zirconium nitride [P6_3/mmc, No. 194]
functional: PBE
mean density of states in a window of roughly ±0.2 eV centred on E_F: 0.273 states/eV per atom

Zr2CrN [P6_3/mmc, No. 194]
functional: MACE-MPA-0 (machine-learned potential)
remark: without LO-TO splitting
ω_max(Γ): 381 cm^-1

Mo3Fe3Ga2C2 [P-4m2]
functional: MACE-MPA-0 (machine-learned potential)
volume: 12 Å3/atom

ZrNbN2 [P-6m2, No. 187], +2.4% [11-20] uniaxial strain
functional: PBE
volume: 12 Å3/atom

SrAl2HfO6 [P4/mmm]
functional: MACE-MPA-0 (machine-learned potential)
single-crystal elastic constant C44: 110.7 GPa

CsCrMo2O8 [P-3m1, No. 164]
functional: PBE+U
lattice parameter a: 5.744 Å
c: 8.317 Å

zinc-blende GaN [F-43m]
functional: PBE
mean electronic dielectric constant ε_∞: 6.161
mean long-wavelength refractive index: 2.482
linear birefringence (e-ray index minus o-ray index): 0.000
measured: electronic permittivity = 5.3 (zincblende, 300 K), refractive index = 2.5 (zincblende, at 413 nm)

ordered Ge1.5Si1.5N4 [P-6, No. 174], (0001) in-plane biaxial strain of +1.5%, no out-of-plane cell relaxation
functional: MS2
average electron effective mass: 0.32 m_0

Ge5SiN8 [I-4], +1% biaxial strain in the (001) plane
functional: PET-OMat-S (machine-learned potential)
elastic strain energy: 1.922 meV atom⁻¹
direction-averaged in-plane stress σ_ip (positive for tension): 2.722 GPa

FeIr3PtNi3 [P-4m2, No. 115]
functional: PET-OMat-S (machine-learned potential)
bulk elastic modulus: 205 GPa

ordered W0.5Mo0.5N [P-3m1, No. 164], (0001) in-plane biaxial strain of +2%
functional: PBEsol
lattice parameter a: 2.888 Å
c: 5.627 Å
density: 12.57 g/cm3
mean distance to the closest neighbouring atom: 2.178 Å
minimum first-shell coordination distance d_min of Mo: 2.188 Å
maximum first-shell bond length around molybdenum: 2.188 Å

YGeSbTe4 [I-4m2, No. 119]
functional: r2SCAN
volume: 32 Å3/atom

ordered Si0.5Ge0.25Sn0.25 [Pm, No. 6]
functional: GFN1-xTB (tight binding)
lowest optical phonon frequency at Γ (imaginary shown as negative): 39.22 cm^-1

Ge2Sb2Se2Te3 [Cm, No. 8]
functional: rev-vdW-DF2
remark: doubtful: it includes the strain energy of another functional's geometry
ΔE_f: -0.1 eV/atom

BiIn3O6 [R3, No. 146], (11-20) in-plane biaxial strain of -2%
functional: MACE-MPA-0 (machine-learned potential)
elastic strain energy: 6.543 meV atom⁻¹
direction-averaged in-plane stress σ_ip (positive for tension): -3.798 GPa

silver [Im-3m, No. 229]
functional: revTPSS
mean density of states in a window of roughly ±0.2 eV centred on E_F: 0.279 states/eV per atom
Fermi-surface average of v_F: 13.75 10⁵ m/s